{"compound": "Mg1 O1", "space_group": "Fm-3m, cubic", "method": "hybrid DFT (HSE06)", "magnetic moment [Bohr magnetons per atom]": 0.00}
{"compound": "C8 Cs1 K1", "space_group": "P-3m1, trigonal", "method": "r2SCAN+rVV10", "magnetic moment [Bohr magnetons per atom]": 0.00}
{"compound": "Be2 Se3 Te1 Zn2", "space_group": "Pc, monoclinic", "method": "DFT (r2SCAN)", "magnetic moment [Bohr magnetons per atom]": 0.00}
{"compound": "Li3Nb2WO6", "space_group": "P-1", "method": "DFT (r2SCAN)", "magnetic moment [Bohr magnetons per atom]": 0.00}
{"compound": "Ta5Si8", "space_group": "P4/mbm", "method": "DFT (r2SCAN)", "magnetic moment [Bohr magnetons per atom]": 0.00}
{"compound": "zinc-blende ZnSe", "method": "r2SCAN+rVV10", "magnetic moment [Bohr magnetons per atom]": 0.00}
{"compound": "Cs2 O12 Pb1 W3", "space_group": "R32, rhombohedral", "method": "DFT (r2SCAN)", "magnetic moment [Bohr magnetons per atom]": 0.00}
{"compound": "As6 Ca6 Cu3 Li2 Ni1", "space_group": "P-62m, hexagonal", "method": "BEEF-vdW", "magnetic moment [Bohr magnetons per atom]": 0.00}
{"compound": "Mo1 O6 Tl2", "space_group": "I41/acd, tetragonal", "method": "DFT (r2SCAN)", "magnetic moment [Bohr magnetons per atom]": 0.00}
{"compound": "C1 N3 Ta4", "space_group": "P63/mmc, hexagonal", "method": "DFT-PBEsol", "magnetic moment [Bohr magnetons per atom]": 0.00}
{"compound": "B20 CoSi", "space_group": "P213", "method": "DFT (r2SCAN)", "magnetic moment [Bohr magnetons per atom]": 0.00}
{"compound": "B1 C7 Na1", "space_group": "Pm, monoclinic", "method": "DFT (r2SCAN)", "magnetic moment [Bohr magnetons per atom]": 0.00}
{"compound": "Cu2 Pb5 S7 Sr1", "space_group": "P1, triclinic", "method": "DFT (r2SCAN)", "magnetic moment [Bohr magnetons per atom]": 0.00}
{"compound": "Ba2 Fe1 S4", "space_group": "P-1, triclinic", "method": "r2SCAN+rVV10", "magnetic moment [Bohr magnetons per atom]": 0.00}
{"compound": "Cs2Zn25Te26", "space_group": "P-4m2", "method": "r2SCAN+rVV10", "magnetic moment [Bohr magnetons per atom]": 0.00}
{"compound": "F8 Ge2 Hf1", "space_group": "P-1, triclinic", "method": "r2SCAN+rVV10", "magnetic moment [Bohr magnetons per atom]": 0.00}
{"compound": "Ti5N6", "space_group": "Cmc21", "method": "DFT (r2SCAN)", "magnetic moment [Bohr magnetons per atom]": 0.00}
{"compound": "B12 Ba2 K1 Na1 Se2", "space_group": "I-4m2, tetragonal", "method": "DFT (r2SCAN)", "magnetic moment [Bohr magnetons per atom]": 0.00}
{"compound": "Ag15 B8 Cu1 Ga8 O32", "space_group": "I-4, tetragonal", "method": "r2SCANh", "magnetic moment [Bohr magnetons per atom]": 0.00}
{"compound": "In1 Mg1 Sb1 Te1", "space_group": "P42/m, tetragonal", "method": "r2SCAN+rVV10", "magnetic moment [Bohr magnetons per atom]": 0.00}
{"compound": "LaGeBO5 stillwellite", "space_group": "P31, trigonal", "method": "DFT (r2SCAN)", "magnetic moment [Bohr magnetons per atom]": 0.00}
{"compound": "LiCoP2O7", "space_group": "P21/c", "method": "r2SCAN+U", "magnetic moment [Bohr magnetons per atom]": 0.00}
{"compound": "Al3 Mn1 Ta2", "space_group": "P63/mmc, hexagonal", "method": "DFT (r2SCAN)", "magnetic moment [Bohr magnetons per atom]": 0.00}
{"compound": "P1 Sc1 Se1", "space_group": "Pnma, orthorhombic", "method": "DFT-PBEsol", "magnetic moment [Bohr magnetons per atom]": 0.00}
{"compound": "Mo2 O13 Re2", "space_group": "Cmc21, orthorhombic", "method": "r2SCAN+U+rVV10", "magnetic moment [Bohr magnetons per atom]": 0.00}
{"compound": "As7 Hg7 Mo1 P6", "space_group": "R3, rhombohedral", "method": "DFT (r2SCAN)", "magnetic moment [Bohr magnetons per atom]": 0.00}
{"compound": "Si1 Y3", "space_group": "Pnma, orthorhombic", "method": "DFT (r2SCAN)", "remark": "the magnetic order is undecided", "magnetic moment [Bohr magnetons per atom]": 0.28}
{"compound": "SnAs2O5", "space_group": "C2/c", "method": "DFT (r2SCAN)", "magnetic moment [Bohr magnetons per atom]": 0.00}
{"compound": "Ti2Nb4N3I2Cl4", "space_group": "C2/m", "method": "r2SCAN+D4", "magnetic moment [Bohr magnetons per atom]": 0.00}
{"compound": "Mn1 N3 Ni8 Zn3", "space_group": "P4/mmm, tetragonal", "method": "DFT (r2SCAN)", "magnetic moment [Bohr magnetons per atom]": 0.00}
{"compound": "Sc3BO6", "space_group": "Pnma", "method": "r2SCANh", "magnetic moment [Bohr magnetons per atom]": 0.00}
{"compound": "GdIn16CrAs6Se36", "space_group": "P1", "method": "r2SCAN+rVV10", "remark": "the magnetic order is undecided", "magnetic moment [Bohr magnetons per atom]": 0.17}